With DFT-r2SCAN, we obtain for diffusion of the interstitial B along the Σ5 (310)[001] symmetric tilt grain boundary in fluorite CoSi2 (remark: not checked against measurements; a path might leave an antisite behind) a diffusion barrier along [001] of 1.76 eV and a diffusion barrier along [1-30] of 2.24 eV. With RPBE, we obtain for diffusion of the pair of substitutional Mo and a vacancy on Ti sites in bulk C54 TiSi2 (remark: not checked against measurements) an activation energy for migration of 4.86 eV.